DFT results

1. D022 TaAl<sub>3</sub>, using the MoAl<sub>3</sub> cell parameters: r2SCAN density of states within about 0.2 eV of the Fermi level 0.124 states/eV per atom
2. hexagonal Li<sub>9</sub>Sn<sub>4</sub> (P6<sub>3</sub>/mmc), +1.6% isotropic strain within the (0001) plane: PW91 density of states within about 0.4 eV of the Fermi level 0.234 states/eV per atom